Computed values

Calculations on the removal of one surface atom as TaCl5(g) on Cl-covered cubic TaN(100) at a coverage of 10.4 Cl atoms/nm², starting from the clean surface (0.77 nm² surface cell) with r2SCAN+rVV10 (remark: not checked against measurements; a rebuilt layer, which a real surface needn't reach; an upper bound; r2SCAN+rVV10's magnetism here may be an artefact; the slab may be too thin; the starting surface has a lower form) yield an E_rem, lowest value among the sites found, any ligands sourced from the surface of 3.68 eV.
With HSE06//r2SCAN+rVV10, we obtain for the removal of one surface atom as AlCl3(g) on hydroxylated α-phase Al₂O₃(0001) with 15.3 bridging OH per nm², after replacing 15.3 OH per nm² with Cl (1.37 nm² surface cell) (remark: not checked against measurements; a rebuilt layer, which a real surface needn't reach; an upper bound) an E_rem, lowest value among the sites found, any ligands sourced from the surface of 0.51 eV.